Calculated properties

According to PET-MAD-S 1.6 (machine-learned potential), MgCN₂ (R3̄m) has an enthalpy of formation of -0.81 eV/atom. Experimentally, it has a formation enthalpy of -61 kcal/mol (298 K).
At the MS-PBEl level, ZrIn3 (I4/mmm) (+2.4% biaxial strain in the (001) plane) shows a calculated VBM–CBM gap of 0.00 eV.